DFT results

DFT (LDA) predicts that rock-salt GaN co-doped with 4.17 at.% Li and 8.33 at.% Zr (cation basis) (zero stress, one Ga42Zr4Li2N48 special quasirandom structure (SQS)) (remark: the same calculation in r2SCAN+rVV10 missed its lab check) has a ΔE relative to wurtzite of 644.9 meV per formula unit.